r2SCAN-D4//ωB97X-D3(BJ) gives the gas-phase DEA reaction NbOCl₃ + e⁻ → NbCl₃⁻ + O (remark: not checked against measurements) a thermochemical threshold energy at 0 K of 5.65 eV.
HSE06 (relaxed in HSE06) predicts that interstitial hydrogen in amorphous indium zinc oxide (In:Zn = 1:5) (independent structural model 4 with 150 atoms) (remark: a learned potential made the glass; the activation energy is too high, to judge by measurements) has a long-range migration barrier from the deepest site (charge +1) of 1.12 eV.
r2SCAN+rVV10 gives Sc-doped polar orthorhombic Hf₀.₅Zr₀.₅O₂ (Pca2₁) with Sc on 6.25% of cation sites and charge-compensating vacancies on 1.56% of O sites (ε = 0% (biaxial), (111) film, Hf₁₅Zr₁₅Sc₂O₆₃ SQS supercell, uniform P reversal along the tetragonal-mediated path) (remark: this method missed its lab check; real films switch at far lower fields) an intrinsic coercive field from the path's steepest slope (forward) of 11.9 MV/cm and an intrinsic coercive field from the path's steepest slope (backward) of 11.2 MV/cm.
rev-vdW-DF2//r2SCAN+rVV10 predicts that tricarbonyl(cycloheptatriene)molybdenum adsorbed on a full inhibitor layer of acetic acid (bound by AcOH + OH* → C2H3O2* + H2O; 5.4 per nm²), less one molecule per cell, on a-Al₂O₃ (7.2 OH/nm²) (cell footprint 1.11 nm²) (remark: not checked against measurements; one patch of a glass that a learned potential made; the reference layer relaxed to a lower form; the slab has a lower form) has a molecular adsorption energy (negative if bound) of -0.73 eV.
HSE gives aluminum–scandium co-doped tetragonal ZrO₂ (P42/nmc), on 6.25% and 6.25% of cation sites respectively, with 3.12% of O sites vacant as compensation (cell and ions relaxed to zero stress, single Zr₂₈Al₂Sc₂O₆₂ SQS cell) (remark: not checked against measurements; the tetragonal cell is distorted, and is tetragonal only on average) a theoretical band gap (counting any defect levels) of 5.55 eV.
RPBE-D3//r2SCAN+rVV10 predicts that PMe3 adsorbed on α-cristobalite SiO2(101) with 4.9 single silanols per nm² (molecular adsorption, coverage 0.61 nm⁻²) (remark: the same calculation in r2SCAN+rVV10 missed its lab check) has an adsorption energy (negative if bound) of -0.64 eV.
r2SCAN (VASP) gives Mo solute atom at an Al lattice site, coherent TB on (111), in cubic ScAl₃ [Pm3̄m] (reflection twin) a relaxation volume (far from the fault) of 2.8 Å³.
r2SCAN+rVV10 predicts that a C atom (bonded to 3 H and Al; one of 2 alike) of intact adsorbed AlMe2(OiPr) on Mo(110) slab with a p(2×1) array of O adatoms in threefold-coordinated hollows (½ monolayer) (surface concentration Γ = 0.89 nm⁻²) (remark: at best metastable, as a reacted form is lower) has a shortest bond length C-H of 1.09 Å, a longest bond length C-H of 1.10 Å, a bond length C-Al of 1.95 Å and a height above the adsorbate-free surface's top heavy atom of 3.0 Å.
HSE06 on r2SCAN+rVV10 geometries predicts that polar orthorhombic (Pca21) ZrO₂ with Sn on 12.5% of the cation sites (zero stress, single Zr₂₈Sn₄O₆₄ SQS cell, homogeneous polarization switching with polar and spacer layers interchanged) (remark: not checked against measurements; may be too low, as this method's own top may lie elsewhere; another path to the same state is lower) has a switching barrier of 8.2 meV per formula unit.
PBEsol ΔSCF on r2SCAN+rVV10 geometries predicts that a Ti atom (bonded to 4 O) of gaseous tetrakis(tert-butoxo)titanium (Ti(OtBu)4) (gas phase, single molecule) (remark: less sure for a transition metal in a compound) has a core-level Ti 2p3/2 binding-energy shift (relative to Ti bonded to 4 Cl in gaseous TiCl4) of -2.71 eV.
rev-vdW-DF2 predicts that the reaction CH2* → CH* + H* on Si-terminated tetragonal WSi2(112) (remark: not checked against measurements; the surface itself rearranges) has a reaction energy (each species adsorbed separately) of -0.35 eV.
ωB97M-V//r2SCAN+rVV10 gives the reaction N-H* + SiH4 → N-SiH3* + H2 (first ligand exchange) on β-phase Si₃N₄(0001) with surface group densities of 6.0 nm⁻² (NH₂) and 6.0 nm⁻² (NH) (cell cross-section 1.50 nm² parallel to the surface) (remark: r2SCAN+rVV10 missed its lab check on barriers) an activation barrier (from the adsorbed state) of 1.63 eV, a transition-state energy (relative to the separated reactants) of 1.36 eV, a reverse barrier (from the adsorbed products) of 2.00 eV and an overall barrier (largest rise from any state to a later one, desorption included) of 1.63 eV.
optB88-vdW//rev-vdW-DF2 predicts that CHCN* on W(110) (remark: the same calculation in rev-vdW-DF2 missed its lab check) has a formation energy (against CH4(g), NH3(g) and H2(g)) of 1.56 eV.
r²SCAN gives orthorhombic Ir₃Y₂Ge₅ [Ibam] (r²SCAN meta-GGA geometry, axes labelled b, a, c from longest to shortest) a ballistic conductance per area (across the (001) plane) of 0.247 ×10¹⁵ S/m², a ballistic conductance per area (across the (100) plane) of 0.226 ×10¹⁵ S/m², a ballistic conductance per area (across the (010) plane) of 0.250 ×10¹⁵ S/m², a ballistic conductance per area (across the (110) plane) of 0.249 ×10¹⁵ S/m², a ballistic conductance per area (across the (101) plane) of 0.243 ×10¹⁵ S/m² and a ballistic conductance per area (across the (011) plane) of 0.251 ×10¹⁵ S/m².
ωB97M-V/C-PCM//B3LYP-D4 predicts that the bond-breaking attack of water aided by F⁻ on the Si–Si bond of the Si model cluster Si(OH)₃-SiH₃ in aqueous solution (associative attack at 1 molar etchant, with 3 more water molecules included explicitly) (remark: this method missed its lab check) has a Gibbs energy of the reactant complex relative to the separated reactants (25 °C) of 1.7 kJ/mol, a Gibbs energy of the first transition state relative to the separated reactants (Si-O forms, 25 °C) of 58.0 kJ/mol, a Gibbs energy of the first intermediate relative to the separated reactants (adduct, 25 °C) of 56.7 kJ/mol, a Gibbs energy of the second transition state relative to the separated reactants (Si-Si breaks and H transfer, 25 °C) of 60.8 kJ/mol, a Gibbs energy of the second intermediate relative to the separated reactants (with the bond broken and a new group on the center, 25 °C) of 30.3 kJ/mol and a Gibbs energy of the third transition state relative to the separated reactants (3 H transfers, 25 °C) of 37.7 kJ/mol.
CCSD(T)//ωB97X-D3(BJ) predicts that the gas-phase ion-pair formation e⁻ + MgCl(OEt) → MgCl⁻ + OEt⁺ (rearranged) + e⁻ (remark: not checked against measurements) has a thermochemical threshold energy at 0 K of 8.89 eV.